DFT results

HSE06-D3(BJ)//r²SCAN+rVV10 run on dimer-reconstructed Si(100)-(2×1) surface with each dimer atom capped by one I, etch step (*Si)2(*SiI)SiI + I2(g) → (*Si)2SiI2 + *SiI2 (I2 breaking the Si-Si dimer bond), cell area 1.18 nm² (remark: r2SCAN+rVV10 missed its lab check on barriers; a lower path may exist; includes the strain of a crowded layer) finished: intrinsic activation energy (relative to the adsorbed reactant) = 2.92 eV, transition state energy with respect to the separated reactants = 2.47 eV
RPBE//r²SCAN+rVV10 run on low-cristobalite SiO₂(101) with 4.9 single silanol groups per square nanometre, reaction O-Si(nPr)(OMe)2* + H → O-Si(OMe)2* + C3H8 (ligand's removal by a hydrogen atom; following O-H* + Si(nPr)(OMe)3 → O-Si(nPr)(OMe)2* + MeOH; the grafted Si is bonded to one O of the surface), surface supercell of 1.63 nm² (remark: not checked against measurements) finished: activation barrier from the adsorbed state = 1.08 eV, ETS relative to separated reactants = 1.12 eV, barrier for the back reaction of the adsorbed products = 1.98 eV, overall energy barrier including desorption (largest rise from any state to a later one) = 1.12 eV